1. N diffusion along the Σ11 (332)[1-10] symmetric tilt grain boundary in bcc Ta: r2SCAN (remark: this method missed its lab check) barrier to interstitial diffusion of N along [1-10] 2.29 eV, barrier to interstitial diffusion of N along [11-3] 2.11 eV
2. monoclinic zirconium(IV) oxide (P21/c), aluminum-on-zirconium substitution adjacent to hydrogen at an interstitial site (Al_{Zr}–H_{i}), charge -1, spin 1/2, about C1 symmetry, nucleus: Zr with 7 O at 2.08 to 2.25 Å, 3.31 Å from the atom with the most spin: HSE06 (remark: hardly checked against measurements for such a metal; this charge is never the stable one; much of the isotropic part may be the PAW potential's error; the isotropic part is numerically unsure by about 3 MHz; the orbital term is left out, and may be large; the isotropic part lacks core polarization) ⁹¹Zr isotropic hyperfine coupling constant 23.1 MHz
3. amorphous In-Ga-Zn-O (In:Ga:Zn = 2:1:2), Ga atom (bonded to 4 O at 1.82 to 1.88 Å) (the higher in coupling of 2 such), pristine, quenched model 5: HSE06 on r²SCAN geometries (remark: such values missed their lab check; a learned potential made the glass) ⁷¹Ga NMR quadrupolar coupling parameter C_Q 19.7 MHz
4. zinc-blende SiGe (F-43m), Ag on Si's site, an ordered alloy, charge 0, spin 1/2, about Cs symmetry, nucleus: Si with 4 Ge at 2.38 to 2.40 Å, 4.67 Å from the atom with the most spin, mean of 2 alike: r²SCAN on HSE06 geometries (remark: not the lowest state that a search found; not HSE06's ground state; may be spin-contaminated; sensitive to the k-mesh; rough, as it's sensitive to the k-mesh; the isotropic part lacks core polarization) isotropic HFCC of ²⁹Si -14.9 MHz, anisotropic ²⁹Si hyperfine constant b (A∥ = a + 2b) -3.77 MHz
5. NiCl2* on Al-terminated Ni2Al3(10-11): rev-vdW-DF2 (remark: this method missed its lab check on binding energies) adsorption free energy in the harmonic approximation at 200 °C and 10 Pa -4.22 eV, adsorption free energy in the harmonic approximation at 300 °C and 10 Pa -3.97 eV, adsorption free energy in the harmonic approximation at 400 °C and 10 Pa -3.71 eV
6. indium gallium oxide (amorphous, 1 In per 5 Ga), O atom (bonded to 3 Ga; to 1 In and 2 Ga without the defect; 2.57 Å from the defect) at interstitial H (charge -1; as a hydroxyl; nearest metals Ga at 2.3 Å, Ga at 2.5 Å, Ga at 2.6 Å, Ga at 2.7 Å and Ga at 2.7 Å): r2SCAN (remark: not checked against measurements; a learned potential made the glass; metals trap two of the electrons, and in HSE06 such forms are almost never as stable as charge +1; includes a lasting rearrangement of the glass; without the cell's charged background, about 0.2 eV higher per unit of positive charge; with the core hole its sign may differ) initial-state O 1s core-level shift (CLS) from the mean O binding energy in the defect-free film -0.08 eV, change in the atom's initial-state O 1s binding energy on introducing the defect 0.48 eV
7. protonolysis reaction MoCl3F2(g) + HF(g) → MoCl2F3(g) + HCl(g): PBE0-D3(BJ)//ωB97X-D3(BJ) (remark: the same calculation in ωB97M-V missed its lab check on transition metals' reaction enthalpies) enthalpy change from reactants to products at 298 K 2.2 kJ mol⁻¹
8. zinc blende indium monophosphide, magnesium-on-indium substitution adjacent to a phosphorus-on-indium antisite defect (MgIn–PIn), charge -1, C1 symmetry, local vibrational mode: the highest of 14 found about its light atoms: r2SCAN (remark: further local modes may be missing) vibrational frequency in the harmonic approximation 413 cm⁻¹, harmonic vibrational frequency (64-site supercell, single k-point) 415 cm⁻¹